Relaxed structures from a DFT study of Cu on In's site at the P core of the Lomer edge dislocation in InP (F-43m)

They can include metastable forms and reference structures, such as a clean host or a free molecule. Learned potentials proposed many of the starting structures, and made any amorphous part.

The defect in the dipole's cell (CuIn279P280, charge -1, net moment 1 μB), relaxed in r2SCAN:
560
Lattice="20.6708 -20.9767 -2.0937 20.6722 20.9767 2.0832 0 0 16.707" pbc="T T T"
In 13.093 -12.499 -0.062
In 20.681 -18.759 -0.007
P 22.845 -17.259 -0.006
P 18.703 -17.211 -0.004
In 21.243 -12.778 -0.008
In 25.385 -12.805 -0.008
In 17.182 -12.649 -0.012
P 27.548 -11.351 -0.008
P 23.334 -11.267 -0.007
P 19.265 -11.207 -0.007
P 11.024 -11.078 0.006
P 15.194 -11.122 -0.014
In 8.953 -6.916 -0.003
In 13.092 -6.915 -0.004
In 17.181 -6.838 -0.004
In 21.197 -6.742 -0.006
In 25.357 -6.736 -0.007
In 29.584 -6.651 -0.008
In 33.804 -6.651 -0.008
P 11.022 -5.529 -0.002
P 6.934 -5.43 -0.002
P 15.11 -5.429 -0.003
P 19.121 -5.232 -0.005
P 23.236 -5.228 -0.006
P 27.416 -5.176 -0.007
P 35.971 -5.176 -0.009
P 31.694 -5.061 -0.008
In 9.652 -1.221 -0.003
In 12.392 -1.222 -0.002
In 1.561 -0.767 0
In 5.72 -0.845 -0.001
In 16.324 -0.845 -0.004
In 20.483 -0.767 -0.005
In 24.699 -0.73 -0.006
In 38.688 -0.73 -0.01
In 28.992 -0.63 -0.007
In 34.395 -0.629 -0.008
P 31.689 4.579 1.899
In 29.633 8.473 2.022
P 20.225 -20.21 2.082
In 23.113 -15.784 2.082
In 18.985 -15.742 2.082
P 21.1 -14.252 2.083
P 25.273 -14.313 2.082
P 17.106 -14.078 2.083
In 19.283 -9.758 2.081
In 23.355 -9.762 2.081
In 27.545 -9.799 2.081
In 11.023 -9.686 2.087
In 15.197 -9.714 2.072
P 8.924 -8.315 2.088
P 13.121 -8.314 2.087
P 17.254 -8.266 2.08
P 25.447 -8.259 2.081
P 21.305 -8.223 2.082
P 29.62 -8.209 2.08
In 11.022 -4.123 2.086
In 7.064 -4.013 2.086
In 14.98 -4.013 2.085
In 18.897 -3.768 2.083
In 23.02 -3.739 2.082
In 27.27 -3.659 2.081
In 36.117 -3.658 2.079
In 31.694 -3.506 2.081
P 9.071 -2.572 2.086
P 12.973 -2.572 2.087
P 5.253 -2.278 2.087
P 16.791 -2.277 2.084
P 20.882 -2.224 2.083
P 25.05 -2.208 2.082
P 38.337 -2.208 2.078
P 29.369 -2.114 2.081
P 34.018 -2.112 2.08
In 8.498 2.01 2.086
In 13.546 2.011 2.085
In 4.199 2.184 2.087
In 17.845 2.184 2.083
In 22.033 2.217 2.081
In 26.143 2.263 2.078
In 37.242 2.266 2.074
In 29.979 2.81 2.083
In 33.406 2.816 2.079
P 11.022 3.21 2.086
P 6.45 3.613 2.087
P 15.594 3.612 2.085
P 19.87 3.717 2.084
P 24.011 3.764 2.084
P 27.842 4.085 2.074
P 35.543 4.089 2.072
In 8.941 8.009 2.086
In 13.105 8.009 2.085
In 17.332 8.172 2.083
In 21.475 8.199 2.081
In 25.537 8.326 2.074
P 11.023 9.604 2.086
P 15.169 9.625 2.084
P 19.384 9.709 2.083
P 23.455 9.769 2.08
P 27.529 9.849 2.069
In 25.536 14.138 2.081
In 17.359 14.241 2.084
In 21.519 14.234 2.083
P 19.481 15.749 2.084
P 23.596 15.743 2.083
In 31.696 5.756 4.078
In 20.694 -18.763 4.171
P 22.854 -17.259 4.171
P 18.722 -17.21 4.172
In 21.252 -12.775 4.171
In 25.39 -12.804 4.17
In 17.196 -12.646 4.17
In 13.117 -12.463 4.159
P 23.341 -11.264 4.17
P 27.551 -11.35 4.17
P 19.275 -11.202 4.172
P 11.022 -11.088 4.175
P 15.217 -11.103 4.171
In 8.95 -6.913 4.176
In 13.094 -6.913 4.174
In 17.18 -6.842 4.169
In 21.197 -6.743 4.17
In 25.357 -6.737 4.169
In 29.583 -6.652 4.169
In 33.804 -6.652 4.168
P 11.022 -5.53 4.174
P 6.932 -5.429 4.175
P 15.112 -5.429 4.174
P 19.119 -5.235 4.17
P 23.236 -5.228 4.17
P 27.416 -5.177 4.169
P 35.972 -5.177 4.167
P 31.694 -5.063 4.169
In 9.652 -1.221 4.174
In 12.392 -1.221 4.175
In 1.563 -0.767 4.176
In 5.72 -0.845 4.175
In 16.324 -0.844 4.172
In 20.482 -0.767 4.171
In 24.697 -0.73 4.169
In 38.691 -0.73 4.165
In 28.983 -0.635 4.167
In 34.404 -0.632 4.166
P 7.933 0.62 4.175
P 14.111 0.62 4.173
P 3.748 0.738 4.176
P 18.296 0.738 4.171
P 22.49 0.767 4.171
P 26.709 0.83 4.169
P 36.679 0.831 4.165
P 30.581 1.387 4.174
P 32.807 1.391 4.171
In 11.022 4.805 4.174
In 6.648 5.105 4.175
In 15.397 5.105 4.173
In 19.604 5.193 4.172
In 23.732 5.234 4.17
In 27.721 5.517 4.161
In 35.668 5.519 4.161
P 8.918 6.443 4.174
P 13.127 6.442 4.174
P 17.443 6.664 4.173
P 21.617 6.725 4.171
P 25.611 6.897 4.169
P 29.618 7.133 4.155
P 33.771 7.135 4.153
In 11.023 11.168 4.174
In 15.172 11.178 4.173
In 19.362 11.214 4.171
In 23.434 11.218 4.168
In 27.522 11.259 4.155
P 17.27 12.717 4.172
P 25.465 12.708 4.164
P 13.096 12.767 4.173
P 21.412 12.752 4.17
In 19.697 17.238 4.172
In 23.819 17.208 4.171
P 21.834 18.752 4.171
P 31.695 4.487 6.238
In 29.6 8.514 6.243
P 20.227 -20.212 6.26
In 23.116 -15.784 6.259
In 18.992 -15.742 6.26
P 21.104 -14.25 6.26
P 25.275 -14.312 6.259
P 17.111 -14.078 6.261
In 19.288 -9.756 6.261
In 23.358 -9.761 6.259
In 27.546 -9.799 6.258
In 11.022 -9.69 6.263
In 15.207 -9.703 6.261
P 8.923 -8.318 6.263
P 13.12 -8.317 6.262
P 17.262 -8.259 6.262
P 25.449 -8.258 6.259
P 21.309 -8.221 6.26
P 29.621 -8.209 6.258
In 11.022 -4.123 6.262
In 7.062 -4.013 6.263
In 14.982 -4.012 6.262
In 18.896 -3.771 6.26
In 23.019 -3.74 6.259
In 27.267 -3.661 6.257
In 36.12 -3.66 6.256
In 31.694 -3.508 6.257
P 9.071 -2.572 6.262
P 12.973 -2.573 6.263
P 5.252 -2.277 6.264
P 16.792 -2.276 6.261
P 20.88 -2.226 6.259
P 25.049 -2.208 6.258
P 38.338 -2.207 6.254
P 29.367 -2.115 6.256
P 34.02 -2.114 6.254
In 8.501 2.01 6.263
In 13.544 2.01 6.262
In 4.206 2.182 6.264
In 17.839 2.183 6.26
In 22.022 2.214 6.26
In 26.119 2.255 6.258
In 37.27 2.255 6.254
In 29.927 2.767 6.259
In 33.463 2.769 6.258
P 11.022 3.209 6.262
P 6.455 3.613 6.263
P 15.59 3.612 6.261
P 19.862 3.717 6.261
P 23.994 3.766 6.26
P 27.817 4.079 6.255
P 35.572 4.08 6.254
In 8.943 8.009 6.263
In 13.103 8.009 6.262
In 17.326 8.173 6.261
In 21.464 8.202 6.259
In 25.521 8.33 6.256
P 11.023 9.605 6.262
P 15.165 9.627 6.261
P 19.376 9.712 6.261
P 23.442 9.774 6.259
P 27.499 9.873 6.256
In 25.538 14.133 6.253
In 17.36 14.24 6.26
In 21.519 14.233 6.259
P 19.481 15.748 6.26
P 23.598 15.74 6.257
In 20.694 -18.763 8.348
P 22.854 -17.259 8.348
P 18.722 -17.21 8.348
In 21.252 -12.775 8.349
In 25.39 -12.804 8.347
P 23.341 -11.264 8.348
P 27.551 -11.35 8.347
P 19.275 -11.202 8.349
P 11.022 -11.088 8.35
In 13.094 -6.912 8.349
In 21.197 -6.743 8.349
In 25.356 -6.737 8.348
In 29.583 -6.652 8.347
In 33.805 -6.652 8.346
P 15.112 -5.428 8.35
P 23.235 -5.227 8.348
P 27.415 -5.177 8.347
P 35.972 -5.176 8.345
P 31.694 -5.063 8.346
In 16.323 -0.845 8.35
In 20.48 -0.769 8.348
In 24.694 -0.734 8.347
In 38.693 -0.734 8.344
In 28.977 -0.643 8.346
In 34.41 -0.643 8.345
P 14.111 0.62 8.35
P 18.294 0.737 8.349
P 22.488 0.765 8.348
P 26.706 0.828 8.348
P 36.682 0.829 8.344
P 30.579 1.38 8.346
P 32.811 1.382 8.346
In 15.396 5.105 8.35
In 19.6 5.193 8.349
In 23.724 5.234 8.348
In 27.707 5.509 8.347
In 35.681 5.509 8.346
In 31.694 5.818 8.345
P 17.44 6.665 8.35
P 21.612 6.726 8.348
P 25.605 6.898 8.347
P 29.595 7.14 8.346
P 33.793 7.14 8.345
In 19.358 11.216 8.349
In 23.428 11.22 8.348
In 27.509 11.273 8.347
P 17.267 12.719 8.35
P 25.454 12.718 8.347
P 21.407 12.756 8.349
In 19.698 17.237 8.348
In 23.821 17.204 8.347
P 21.837 18.75 8.347
In 17.196 -12.646 8.352
In 13.117 -12.463 8.365
P 15.217 -11.103 8.352
In 8.95 -6.913 8.351
In 17.18 -6.842 8.354
P 11.021 -5.53 8.351
P 6.932 -5.428 8.351
P 19.119 -5.235 8.35
In 9.652 -1.222 8.35
In 12.392 -1.222 8.351
In 1.565 -0.769 8.353
In 5.721 -0.845 8.353
P 7.933 0.62 8.352
P 3.75 0.737 8.353
In 11.022 4.805 8.351
In 6.649 5.105 8.352
P 8.919 6.443 8.351
P 13.126 6.443 8.351
In 11.023 11.168 8.351
In 15.17 11.178 8.35
P 13.096 12.768 8.351
P 20.224 -20.209 10.438
In 23.112 -15.784 10.436
In 18.984 -15.742 10.438
P 21.099 -14.252 10.437
P 25.273 -14.313 10.436
P 17.106 -14.078 10.44
In 19.283 -9.758 10.44
In 23.355 -9.762 10.437
In 27.545 -9.799 10.436
In 11.022 -9.686 10.438
P 8.923 -8.315 10.438
P 13.121 -8.314 10.436
P 17.253 -8.266 10.443
P 25.447 -8.259 10.436
P 21.305 -8.223 10.438
P 29.62 -8.21 10.435
In 11.022 -4.123 10.439
In 7.064 -4.013 10.441
In 14.98 -4.013 10.439
In 18.897 -3.767 10.437
In 23.019 -3.739 10.437
In 27.267 -3.661 10.436
In 36.12 -3.66 10.435
In 31.694 -3.508 10.434
P 9.071 -2.571 10.439
P 12.973 -2.572 10.439
P 5.253 -2.277 10.441
P 16.791 -2.277 10.438
P 20.882 -2.223 10.438
P 25.049 -2.207 10.437
P 38.337 -2.207 10.434
P 29.367 -2.115 10.436
P 34.02 -2.113 10.436
In 8.501 2.01 10.44
In 13.543 2.01 10.438
In 4.205 2.182 10.442
In 17.839 2.183 10.437
In 22.022 2.214 10.437
In 26.118 2.255 10.437
In 37.27 2.256 10.434
In 29.927 2.767 10.433
In 33.462 2.769 10.433
P 11.022 3.209 10.44
P 6.455 3.613 10.44
P 15.59 3.612 10.438
P 19.862 3.717 10.437
P 23.994 3.766 10.436
P 27.817 4.079 10.438
P 35.572 4.08 10.437
In 8.942 8.009 10.44
In 13.103 8.009 10.439
In 17.326 8.173 10.438
In 21.464 8.202 10.438
In 25.52 8.33 10.438
In 29.599 8.514 10.448
P 11.023 9.605 10.44
P 15.165 9.627 10.439
P 19.375 9.712 10.438
P 23.441 9.774 10.436
P 27.498 9.873 10.438
In 25.537 14.134 10.44
In 17.36 14.24 10.439
In 21.519 14.234 10.438
P 19.481 15.75 10.438
P 23.597 15.741 10.438
In 15.196 -9.714 10.451
P 31.694 4.487 10.453
In 20.681 -18.759 12.527
P 22.845 -17.259 12.524
P 18.703 -17.211 12.525
In 21.243 -12.777 12.527
In 25.385 -12.805 12.525
In 17.182 -12.648 12.533
P 27.548 -11.351 12.524
P 23.334 -11.267 12.525
P 19.264 -11.207 12.528
P 11.023 -11.078 12.518
P 15.192 -11.123 12.537
In 8.953 -6.916 12.529
In 13.092 -6.915 12.528
In 17.181 -6.838 12.527
In 21.197 -6.742 12.525
In 25.357 -6.737 12.524
In 29.583 -6.652 12.523
In 33.804 -6.652 12.522
P 11.022 -5.529 12.527
P 6.934 -5.43 12.528
P 15.11 -5.429 12.527
P 19.121 -5.232 12.526
P 23.235 -5.228 12.525
P 27.415 -5.177 12.524
P 35.972 -5.177 12.523
P 31.694 -5.063 12.523
In 9.652 -1.221 12.527
In 12.392 -1.222 12.528
In 1.562 -0.766 12.531
In 5.72 -0.844 12.53
In 16.323 -0.844 12.527
In 20.482 -0.766 12.526
In 24.696 -0.731 12.526
In 38.69 -0.73 12.523
In 28.983 -0.635 12.525
In 34.404 -0.632 12.524
P 7.933 0.62 12.529
P 14.111 0.62 12.527
P 3.748 0.738 12.53
P 18.296 0.738 12.526
P 22.49 0.767 12.526
P 26.709 0.829 12.525
P 36.678 0.831 12.523
P 30.581 1.387 12.519
P 32.807 1.392 12.521
In 11.022 4.805 12.528
In 6.648 5.105 12.529
In 15.397 5.104 12.527
In 19.603 5.193 12.526
In 23.731 5.234 12.526
In 27.72 5.517 12.532
In 35.667 5.519 12.53
P 8.918 6.443 12.528
P 13.127 6.442 12.528
P 17.443 6.664 12.527
P 21.616 6.725 12.526
P 25.61 6.897 12.525
P 29.617 7.133 12.536
P 33.77 7.135 12.537
In 11.023 11.168 12.528
In 15.172 11.178 12.528
In 19.361 11.214 12.528
In 23.434 11.218 12.527
In 27.521 11.259 12.538
P 17.27 12.717 12.527
P 25.464 12.709 12.529
P 13.096 12.767 12.528
P 21.411 12.753 12.527
In 19.697 17.238 12.527
In 23.819 17.209 12.525
P 21.835 18.753 12.526
In 13.09 -12.499 12.587
In 31.694 5.757 12.612
P 20.223 -20.211 14.614
In 23.09 -15.782 14.613
In 18.933 -15.739 14.614
P 21.066 -14.256 14.613
P 25.259 -14.315 14.612
P 17.032 -14.087 14.614
In 19.285 -9.757 14.614
In 23.356 -9.762 14.613
In 27.545 -9.799 14.612
In 11.022 -9.696 14.616
In 15.205 -9.706 14.615
P 8.924 -8.318 14.617
P 13.12 -8.317 14.615
P 17.259 -8.26 14.615
P 25.447 -8.259 14.612
P 21.307 -8.222 14.613
P 29.62 -8.209 14.611
In 11.022 -4.123 14.616
In 7.064 -4.014 14.617
In 14.98 -4.014 14.616
In 18.897 -3.767 14.614
In 23.02 -3.739 14.613
In 27.27 -3.658 14.612
In 36.117 -3.658 14.61
In 31.694 -3.506 14.61
P 9.071 -2.572 14.616
P 12.973 -2.572 14.617
P 5.253 -2.278 14.618
P 16.791 -2.277 14.615
P 20.882 -2.224 14.614
P 25.05 -2.208 14.613
P 38.336 -2.208 14.61
P 29.369 -2.114 14.612
P 34.018 -2.112 14.611
In 8.498 2.01 14.617
In 13.546 2.01 14.616
In 4.199 2.184 14.619
In 17.844 2.184 14.615
In 22.032 2.217 14.615
In 26.141 2.263 14.616
In 37.242 2.266 14.614
In 29.979 2.811 14.608
In 33.406 2.817 14.612
P 11.022 3.21 14.616
P 6.45 3.613 14.617
P 15.594 3.612 14.615
P 19.87 3.717 14.614
P 24.01 3.765 14.612
P 27.841 4.084 14.618
P 35.544 4.089 14.619
In 8.941 8.009 14.617
In 13.105 8.009 14.616
In 17.332 8.172 14.616
In 21.475 8.199 14.616
In 25.536 8.326 14.62
P 11.023 9.604 14.617
P 15.169 9.625 14.616
P 19.383 9.709 14.616
P 23.454 9.769 14.615
P 27.527 9.85 14.624
In 25.536 14.138 14.613
In 17.36 14.24 14.616
In 21.519 14.234 14.614
P 19.481 15.749 14.615
P 23.596 15.744 14.614
In 29.631 8.474 14.669
P 31.688 4.579 14.792
P 7.932 0.619 16.705
P 14.112 0.619 16.704
P 3.748 0.737 16.707
P 18.296 0.737 16.702
P 22.492 0.766 16.702
P 26.712 0.826 16.701
P 36.675 0.827 16.697
P 30.58 1.39 16.699
P 32.806 1.391 16.699
In 11.022 4.805 16.705
In 6.64 5.106 16.706
In 15.405 5.105 16.703
In 19.626 5.195 16.702
In 23.783 5.237 16.702
In 27.848 5.547 16.699
In 35.54 5.555 16.699
Cu 31.696 5.737 16.698
P 8.914 6.442 16.705
P 13.131 6.442 16.704
P 17.457 6.661 16.703
P 21.651 6.72 16.702
P 25.686 6.886 16.701
P 29.859 7.034 16.699
P 33.528 7.043 16.699
In 11.023 11.168 16.705
In 15.172 11.178 16.704
In 19.361 11.214 16.703
In 23.432 11.219 16.701
In 27.513 11.268 16.7
P 17.27 12.717 16.704
P 25.459 12.715 16.7
P 13.096 12.767 16.704
P 21.41 12.754 16.702
In 19.697 17.238 16.703
In 23.819 17.209 16.702
P 21.834 18.753 16.702
